DFT-r2SCAN gives cubic GeSb (#225) ((001) in-plane biaxial strain of +3%) a density of states at the Fermi level of 0.491 states/eV per atom, a mean Fermi velocity of 13.95 10⁵ m/s, an energy relative to the unstrained cell of 21.53 meV/atom and a mean in-plane stress, positive in tension of 4.188 GPa. DFT-PBEsol gives hexagonal MoP (#194) (uniaxial strain ε = -3% along [1-100]) (remark: doubtful) a density of states at the Fermi level of 0.430 states/eV per atom. DFT-PBEsol gives monoclinic Ta5Nb (#10) (+2.4% strain along the [001] axis, no transverse cell relaxation) a density of states at the Fermi level of 1.292 states/eV per atom, an energy relative to the unstrained cell of 9.071 meV/atom and a uniaxial stress, positive in tension of 6.635 GPa. DFT-PBEsol predicts that W has a density of states at the Fermi level of 0.428 states/eV per atom. vdW-DF-C09 gives orthorhombic Cu3CoNi2P3 (#38) a density of states at the Fermi level of 0.502 states/eV per atom. DFT-PBE gives monoclinic Cu7Zn (#10) ((001) in-plane biaxial strain of +1.6%) a density of states at the Fermi level of 0.282 states/eV per atom, an energy relative to the unstrained cell of 4.435 meV/atom and a mean in-plane stress, positive in tension of 3.727 GPa. DFT-PBE gives rock-salt SiC (Fm-3m) a density of states at the Fermi level of 0.152 states/eV per atom and a mean Fermi velocity of 4.608 10⁵ m/s. DFT-PBE predicts that Sb2Ga2N3As (Cm) has a density of states at the Fermi level of 0.010 states/eV per atom. vdW-DF2 gives rock-salt YP (Fm-3m) a density of states at the Fermi level of 0.082 states/eV per atom. DFT-PBEsol gives RbYMo2O6 (P4/mmm) (on the lattice of RbYV2O6) a density of states at the Fermi level of 0.316 states/eV per atom. AM05 predicts that tetragonal Ba2HfMnO6 (#123) (remark: not the ground state) has a density of states at the Fermi level of 0.169 states/eV per atom, a spin polarisation near the Fermi level of 99.99 % and a largest spin moment on one atom of 2.775 μB. DFT-PBEsol gives trigonal Cu2CdSnO4 (#164) (under an applied pressure of 5 GPa) a density of states at the Fermi level of 0.365 states/eV per atom and a largest spin moment on one atom of 0.161 μB. PBE+D3(BJ) predicts that hexagonal GaAs (#194) (under an applied pressure of 8 GPa) has a density of states at the Fermi level of 0.371 states/eV per atom. DFT-PBEsol predicts that orthorhombic Pd3Zn3Al2 (#25) (under an applied pressure of 12 GPa) has a density of states at the Fermi level of 0.277 states/eV per atom. DFT-r2SCAN gives Pd a density of states at the Fermi level of 2.349 states/eV per atom, a mean Fermi velocity of 2.665 10⁵ m/s, a shear modulus (Hill average) of 42.70 GPa, a Young's modulus (Hill average) of 118.9 GPa, an elastic constant C11 of 214.9 GPa and an elastic constant C12 of 169.2 GPa. When Pd (Fm-3m) is measured, the shear modulus is 43.5 GPa (fcc), the Young's modulus is 112 GPa (fcc, 298 K), the C11 is 234 GPa and the C12 is 176.04 GPa (fcc, single crystal, 300 K, adiabatic). DFT (LDA) gives SrNbO3 (Pm-3m) (on the lattice of SrTiO3) a density of states at the Fermi level of 0.204 states/eV per atom. DFT-PBEsol predicts that orthorhombic SnGeTe2 (#31) (under an applied pressure of 4 GPa) has a density of states at the Fermi level of 0.075 states/eV per atom. DFT-r2SCAN predicts that tetragonal HfNbNi2 (#123) (under an applied pressure of 9 GPa) has a density of states at the Fermi level of 0.981 states/eV per atom. DFT (LDA) predicts that Sr2TiNbSe6 (P-3m1) (on the lattice of Ba2TiNbSe6) has a density of states at the Fermi level of 0.168 states/eV per atom. revPBE+SOC predicts that cubic K2WCl6 (#225) has a density of states at the Fermi level of 1.683 states/eV per atom. DFT-r2SCAN gives Au4PbSnP4 (Amm2) (at 2 GPa) a density of states at the Fermi level of 0.318 states/eV per atom. DFT (LDA) predicts that monoclinic FeCo2Ni3 (#12) (under an applied pressure of 10 GPa) has a density of states at the Fermi level of 1.195 states/eV per atom, a spin polarisation near the Fermi level of -66.06 % and a largest spin moment on one atom of 2.449 μB. revTPSS predicts that rhombohedral CoNiSi2Ge2 (#166) has a density of states at the Fermi level of 0.199 states/eV per atom. RPBE gives orthorhombic NiSi (#59) a density of states at the Fermi level of 0.271 states/eV per atom and a mean Fermi velocity of 5.845 10⁵ m/s.